Computed values

CoSi₂ (Fm3̄m), 0.2 at.% excess Co; PBEsol + dilute-defect thermodynamics (remark: the same calculation in r2SCAN missed its lab check on diffusion in compounds); effective activation energy at 300 °C of diffusion by the Co vacancy, formation plus migration 3.86 eV; effective activation energy at 300 °C of diffusion by the Si vacancy, formation plus migration 3.95 eV; effective activation energy at 300 °C of diffusion by the Si antisite-vacancy pair, formation plus migration 4.89 eV; effective activation energy at 300 °C of diffusion by the divacancy, formation plus migration 4.31 eV; effective activation energy at 300 °C of diffusion by the Co interstitial, formation plus migration 2.54 eV; effective activation energy at 300 °C of diffusion by the Si interstitial, formation plus migration 4.26 eV